First-principles data

crystal	system	method	remark	shortest F_ads–Zn_surf bond distance [Å]	shortest B_ads–O_surf bond distance [Å]	largest adsorption-induced change in B-F bond length [Å]
BF₃/a-InGaZnO₄, clean amorphous surface	adsorbed without dissociation, 0.86/nm²	r²SCAN+rVV10	one small patch, and a learned potential made the glass	2.02	1.49	0.225